Q: What does ωB97M-V//ωB97X-D3(BJ) give for the gas-phase dissociation Ta(NtBu)(NH2)3⁻ → Ta(NH2)3⁻ + NtBu (remark: not checked against measurements; the ion is at best metastable)?
A: The dissociation energy D_0 is 5.81 eV.

Q: What does r2SCAN give for a complex of H at an interstitial site and a Be-for-Ga substitution in GaN (charge 0, C3v symmetry, local vibrational mode: the 5th highest of 5, 2-fold degenerate, in a phonon gap) (remark: its lab check passed, but had no case like this)?
A: The harmonic vibrational wavenumber is 433 1/cm and the harmonic wavenumber with deuterium substituted for the hydrogen atom of the defect is 415 1/cm.

Q: What does ωB97M-V/C-PCM//B3LYP-D4 give for the aqueous reaction HF + Si(GeH3)(SiH3)2(SiH2OH) → SiH2F(OH) + SiH(GeH3)(SiH3)2 (undissociated molecules at 1 mol/L in pure water, no explicit solvent) (remark: checked against only a few measurements)?
A: The ΔG of reaction (25 °C) is -139.6 kJ/mol.

Q: What does r2SCAN give for an O atom (bonded to 3 Ga; 3.60 Å from the defect) at interstitial H (charge -1; as a hydroxyl; nearest metals Ga at 2.4 Å, In at 2.6 Å, Ga at 2.6 Å, In at 3.0 Å and Zn at 3.1 Å) in amorphous In-Ga-Zn oxide (In:Ga:Zn = 2:3:1) (remark: not checked against measurements; a learned potential made the glass; metals trap two of the electrons, and in HSE06 such forms are almost never as stable as charge +1; without the cell's charged background, about 0.2 eV higher per unit of positive charge; with the core hole its sign may differ)?
A: The initial-state ΔBE(O 1s) vs. the O mean in the defect-free film is -0.16 eV and the O 1s binding energy shift in the initial-state approximation, relative to the same atom without the defect is -0.12 eV.

Task: estimate the r²SCAN ΔSCF on r²SCAN+rVV10 geometries result for a Cl atom (bonded to Ta; Cl-Ta 2.33 Å) of intact adsorbed TaCl5 on hydroxylated m-HfO<sub>2</sub>(-111) slab with 2.3 singly coordinated and 2.3 bridge-bonded OH groups per nm² of surface (adsorption density 0.76 nm⁻²) (remark: not checked against measurements; a bond of the surface opens).
Answer: Cl 2p3/2 BE relative to that of Cl bound to Ta in TaCl<sub>5</sub> vapor (2.27 Å from the adjacent heavy atom) -2.63 eV, initial-state part of the Cl 2p3/2 shift (relative to Cl bonded to Ta in gaseous TaCl5, 2.27 Å from its heavy neighbour) -1.56 eV and final-state (screening) part of the Cl 2p3/2 shift (relative to Cl bonded to Ta in gaseous TaCl5, 2.27 Å from its heavy neighbour) -1.07 eV

Task: estimate the B2GP-PLYP-D3(BJ)//ωB97X-D3(BJ) result for the gas-phase dissociative electron attachment e⁻ + Zr(NH2)(NMe2)2 → Zr(NMe2)2 + NH2⁻ (remark: not checked against measurements; a ground state's spin is unsure).
Answer: thermodynamic threshold (T = 0 K) 3.86 eV

Task: estimate the HSE06 (partly with r²SCAN force constants) + T-matrix and Boltzmann transport result for a C-for-As substitution in InAs (-1 charge state, 1 × 10²⁰ defects per cm³, excluding phonon scattering by free carriers) (remark: the same calculation in r2SCAN missed its lab check on dopants that give free carriers; the defect's scattering is probably a little low).
Answer: κ<sub>L</sub> (300 K, defect IFC perturbation only) 21.6 W/(m K)

Q: What does optB88-vdW//rev-vdW-DF2 give for an adlayer of atomic Br on Si-terminated TiSi(210) (axes b < c < a) (0.97 nm² cell) (remark: not checked against measurements; at best metastable in rev-vdW-DF2; lies above a mixture of thinner and denser layers in rev-vdW-DF2)?
A: The adsorbate formation energy averaged over the layer, 11.3 nm⁻², with the chemical potential set by Br<sub>2</sub>(g) is -1.07 eV.